DFT results

When BBeO$_4$Sc [I$\bar{4}$] is calculated with the learned potential PET-MAD, at its own relaxed structure and not DFT's, the volume in a learned potential, at its own relaxed structure is 9.35 Å³ per atom, the formation energy in a learned potential, at its own relaxed structures is -3.069 eV per atom and the energy above rivals in a learned potential, at its own relaxed structures is 131 meV per atom.

When AgCl$_6$Sb [R$\bar{3}$] is calculated with r2SCAN+rVV10, the volume is 24.8 Å³ per atom.

We ran r²SCAN on ErNiAl$_4$ intermetallic [Cmcm] and found that its shear modulus is 67.5 GPa and its Young's modulus is 166 GPa.

When KRuO$_3$ (potassium ruthenium oxide) [R$\bar{3}$] (transition: Néel) is calculated with r2SCAN fit to orders, mean field, the mean-field Néel temperature by the fit to orders is 1111 K.

We ran PBE on Sc$_2$NiSi (scandium nickel silicide) [P2$_1$/m] and found that its volume is 17.6 Å³ per atom.

When CaGdAgS3 [C2/m] is calculated with r2SCAN+rVV10, the density is 5.04 g/cm³, the energy above competing phases is 44 meV/atom and the cohesive energy is 4.96 eV/atom.

When Na$_5$Mn$_4$AlO$_{10}$ (sodium manganese aluminum oxide) [C2/m] is calculated with r2SCAN+U+rVV10, the largest atomic moment is 3.29 μB, the magnetisation is 0.00 T and the lead of parallel spins over the best other order is -40.2 meV per magnetic atom.

When Cu$_2$PdCl$_4$ (copper palladium chloride) [Cmce] is calculated with HSE06, the net moment is 0.00 μB per atom.